Calculated properties

solid Co(C13H14) (C13H14 has SMILES c1c[cH-]c(CCCc2ccc[cH-]2)c1), molecular crystal, space group Pc, 2 formula units per primitive cell by rev-vdW-DF2 => mean Co-C bond length 2.090 angstrom, shortest C···H contact between neighbouring molecules 2.68 angstrom, min. intermol. C-C dist. 3.32 angstrom, min. intermol. H-H dist. 2.29 angstrom, shortest Co···C contact between neighbouring molecules 4.07 angstrom